Crystal; System; Functional; Remark; Result
Mo native oxide, modeled as a-MoO3 with 4.1 OH/nm²; "reaction Ru(tmm)(CO)3 → Ru(tmm)(CO)2* + CO (Ru(tmm)(CO)3 = tricarbonyl(trimethylenemethane)ruthenium) at a full inhibitor layer of 3-hexyne (bound by hexyne + H* → C6H11*; 2.7 per nm²), less one molecule per cell,, supercell area 1.46 nm², p_gas = 10 Pa"; transition-state theory on r²SCAN+rVV10; "not checked against measurements; an unconfirmed saddle; one patch of a glass that a learned potential made; with estimated vibrations"; "Arrhenius parameter Ea for the rate constant from the adsorbed state at 250 °C 1.95 eV; log10 of the attempt frequency for reaction from the adsorbed state in s⁻¹ at 250 °C 13.5; log10(k/s⁻¹) from the adsorbed state at 250 °C -5.3; log10 of the rate constant of the reverse reaction in s⁻¹ at 250 °C 10.9; decadic logarithm of the reaction probability per incident molecule at 250 °C -16.3"
SiC (4H polytype, (0001) surface, one OH bound to each top Si); reaction O-H* + MoCl5 → O-MoCl4* + HCl, supercell area 0.98 nm², p_gas = 10 Pa; transition-state theory on rev-vdW-DF2//r²SCAN+rVV10; "this method missed its lab check on sticking probabilities; a higher saddle may lie on the way; on the hexagonally stacked one of this polytype's two terraces"; "Arrhenius parameter Ea for the rate constant from the adsorbed state at 250 °C 0.60 eV; log10(k/s⁻¹) from the adsorbed state at 250 °C 4.7; log10 of the rate constant of the reverse reaction in s⁻¹ at 250 °C 4.5; decadic logarithm of the reaction probability per incident molecule at 250 °C -9.4"
OH-terminated amorphous SiO2 (4.1 OH nm⁻²); "reaction Ru(chd)(CO)3 → Ru(chd)(CO)2* + CO (Ru(chd)(CO)3 = tricarbonyl(1,3-cyclohexadiene)ruthenium) at a full inhibitor layer of trimethoxy(propyl)silane (bound by Si(nPr)(OMe)3 + H* → SiC5H13O2* + CH4O; 2.8 per nm²), less one molecule per cell,, supercell area 1.45 nm², p_gas = 10 Pa"; transition-state theory on HSE06-D3(BJ)//r²SCAN+rVV10; "not checked against measurements; an unconfirmed saddle; one patch of a glass that a learned potential made; the slab has a lower form; with estimated vibrations"; "Arrhenius parameter Ea for the rate constant from the adsorbed state at 250 °C 1.71 eV; log10(k/s⁻¹) from the adsorbed state at 250 °C -3.9; log10 of the rate constant of the reverse reaction in s⁻¹ at 250 °C 10.1; decadic logarithm of the reaction probability per incident molecule at 250 °C -15.7"
β-Si3N4(0001) surface with OH and NH densities of 6.0 and 6.0 nm⁻², respectively; reaction O-H* + RuCp2 → O-Ru(C5H5)* + CpH (RuCp2 = bis(cyclopentadienyl)ruthenium), supercell area 1.50 nm², p_gas = 10 Pa; transition-state theory on ωB97M-V//r²SCAN+rVV10; "r2SCAN+rVV10 missed its lab check on sticking probabilities; the slab has a lower form"; "Arrhenius parameter Ea for the rate constant from the adsorbed state at 250 °C 2.13 eV; log10(k/s⁻¹) from the adsorbed state at 250 °C -7.9; log10 of the rate constant of the reverse reaction in s⁻¹ at 250 °C 7.0; decadic logarithm of the reaction probability per incident molecule at 250 °C -19.4"
Ru (0001), bare; "reaction Hf(NEtMe)4 → C12H31HfN4* + H* (by C-H scission; Hf(NEtMe)4 = tetrakis(ethylmethylamido)hafnium) at a full inhibitor layer of ethanol (bound by EtOH → C2H5O* + ½ H2; 5.7 per nm²), less one molecule per cell,, supercell area 1.57 nm², p_gas = 10 Pa"; transition-state theory on rev-vdW-DF2//r²SCAN+rVV10; "not checked against measurements; with estimated vibrations"; "Arrhenius parameter Ea for the rate constant from the adsorbed state at 250 °C 0.83 eV; log10(k/s⁻¹) from the adsorbed state at 250 °C 1.8; log10 of the rate constant of the reverse reaction in s⁻¹ at 250 °C 6.4; decadic logarithm of the reaction probability per incident molecule at 250 °C -13.5"
OH-terminated amorphous HfO2 (6.7 OH nm⁻²); "reaction Hf(NMe2)4 → HfC8H24N4(H)* (in which the surface's O-H bond parts, with what it took from the surface in brackets; Hf(NMe2)4 = tetrakis(dimethylamido)hafnium) at a full inhibitor layer of aniline (bound by aniline + OH* → C6H6N* + H2O; 4.2 per nm²), less one molecule per cell,, supercell area 1.19 nm², p_gas = 10 Pa"; transition-state theory on optB88-vdW//r²SCAN+rVV10; "not checked against measurements; from a constrained structure, not a true saddle; one patch of a glass that a learned potential made; with estimated vibrations"; "Arrhenius parameter Ea for the rate constant from the adsorbed state at 250 °C 0.09 eV; log10(k/s⁻¹) from the adsorbed state at 250 °C 9.1; log10 of the rate constant of the reverse reaction in s⁻¹ at 250 °C 12.0; log10 of the forward rate per site in s⁻¹ at 250 °C, ignoring the reverse reaction 3.8"
OH-terminated amorphous Ta2O5 (4.7 OH nm⁻²); "reaction O-H* + MoO2Cl2 → O-MoO2Cl* + HCl at a full inhibitor layer of bis(dimethylamino)dimethylsilane (bound by SiMe2(NMe2)2 + H* → SiC4H12N* + C2H7N; 3.1 per nm²), less one molecule per cell,, supercell area 1.27 nm², p_gas = 10 Pa"; transition-state theory on HSE06-D3(BJ)//r²SCAN+rVV10; "not checked against measurements; one patch of a glass that a learned potential made; the slab has a lower form; with estimated vibrations"; "Arrhenius parameter Ea for the rate constant from the adsorbed state at 400 °C 0.20 eV; log10(k/s⁻¹) from the adsorbed state at 400 °C 10.3; log10 of the rate constant of the reverse reaction in s⁻¹ at 400 °C 10.0; decadic logarithm of the reaction probability per incident molecule at 400 °C -2.9"
Cu (111), bare; "reaction Ru(EtCp)2 → C14H17Ru* + H* (by C-H scission; Ru(EtCp)2 = bis(ethylcyclopentadienyl)ruthenium), supercell area 0.88 nm², p_gas = 10 Pa"; transition-state theory on optB88-vdW//r²SCAN+rVV10; "r2SCAN+rVV10 missed its lab check on sticking probabilities; crowded by its periodic images; with estimated vibrations"; "Arrhenius parameter Ea for the rate constant from the adsorbed state at 250 °C 1.16 eV; log10(k/s⁻¹) from the adsorbed state at 250 °C 1.2; log10 of the rate constant of the reverse reaction in s⁻¹ at 250 °C 5.7; decadic logarithm of the reaction probability per incident molecule at 250 °C -4.9"
Cu2O(100) slab with 5.6 bridge-bonded OH per nm² (native Cu oxide model); "reaction O-H* + MoCl5 → O-MoCl4* + HCl at a full inhibitor layer of bis(dimethylamino)dimethylsilane (bound by SiMe2(NMe2)2 + H* → SiC4H12N* + C2H7N; 1.4 per nm²), less one molecule per cell,, supercell area 1.43 nm², p_gas = 10 Pa"; transition-state theory on r²SCAN+rVV10; "not checked against measurements; with estimated vibrations"; "Arrhenius parameter Ea for the rate constant from the adsorbed state at 400 °C 0.53 eV; log10 of the attempt frequency for reaction from the adsorbed state in s⁻¹ at 400 °C 13.2; log10(k/s⁻¹) from the adsorbed state at 400 °C 9.3; log10 of the rate constant of the reverse reaction in s⁻¹ at 400 °C 11.0; decadic logarithm of the reaction probability per incident molecule at 400 °C 0.0"
Mo (110), bare; "reaction C5HF6O2* + H2 → Hhfac + H* at a full inhibitor layer of hexafluoroacetylacetone (enol) (bound by Hhfac → C5HO2F6* + ½ H2; 2.6 per nm²), supercell area 1.54 nm², p_gas = 10 Pa"; transition-state theory on r²SCAN+rVV10; this method missed its lab check on layers' densities and losses; "Arrhenius parameter Ea for the rate constant from the adsorbed state at 250 °C 1.26 eV; log10 of the attempt frequency for reaction from the adsorbed state in s⁻¹ at 250 °C 12.3; log10(k/s⁻¹) from the adsorbed state at 250 °C 0.2; log10 of the rate constant of the reverse reaction in s⁻¹ at 250 °C 4.6; −kB d ln k_des/d(1/T) of the gaseous product at 250 °C 3.23 eV; log10 of the pre-exponential of the product desorption step in s⁻¹ at 250 °C 21.0"
hydroxylated m-ZrO2(-111) with 4.5 × 10¹⁴ bridging OH/cm²; "reaction C4H9S* + H2 → BuSH + H* at a full inhibitor layer of butanethiol (bound by BuSH + OH* → C4H9S* + H2O; 3.0 per nm²), supercell area 1.33 nm², p_gas = 10 Pa"; transition-state theory on HSE06-D3(BJ)//r²SCAN+rVV10; "r2SCAN+rVV10 missed its lab check on layers' densities and losses; a higher saddle may lie on the way; the reference surface relaxed to a lower form; the surface rearranged as it relaxed"; "Arrhenius parameter Ea for the rate constant from the adsorbed state at 250 °C 0.80 eV; log10(k/s⁻¹) from the adsorbed state at 250 °C 4.6; log10 of the rate constant of the reverse reaction in s⁻¹ at 250 °C 12.7; decadic logarithm of the reaction probability per incident molecule at 250 °C -16.5"
W (110), bare; "reaction HfCl4 → HfCl3* + Cl* at a full inhibitor layer of acetylacetone (enol) (bound by Hacac → C5H7O2* + ½ H2; 2.7 per nm²), supercell area 1.48 nm², p_gas = 10 Pa"; transition-state theory on optB88-vdW//r²SCAN+rVV10; "not checked against measurements; from a constrained structure, not a true saddle; the top may be a constrained point on the way into the layer; with estimated vibrations"; "Arrhenius parameter Ea for the rate constant from the adsorbed state at 250 °C 0.73 eV; log10(k/s⁻¹) from the adsorbed state at 250 °C 4.7; log10 of the rate constant of the reverse reaction in s⁻¹ at 250 °C 8.9; log10 of the forward rate per site in s⁻¹ at 250 °C, ignoring the reverse reaction -4.1"